Calculated properties

Q: What does transition-state theory on optB88-vdW//r2SCAN+rVV10 (no better than guessing on published processes) give for the initial uptake of tetrakis(dimethylamido)hafnium after the inhibitor iodoethane (100 Pa; a full layer wherever it stays) on W(110) (clean) vs. a-HfO₂ (6.7 OH nm⁻²) (precursor supplied at 10 Pa) (remark: r2SCAN+rVV10 missed its lab check on sticking probabilities; first steps on ideal surfaces, not a film's selectivity; one patch of a glass that a learned potential made; the limits are for a further step that takes 1 s or no time; this approach missed its lab check on selectivity; uptake on HfO2 may be too high; uptake on W(110) may be too high)?
A: The lower bound on log10 of the ratio of uptake rates, W(110) to HfO₂, at 150 °C is -12.3 and the upper estimate of log10 of the uptake rate on W(110) relative to HfO₂ at 150 °C is -11.0.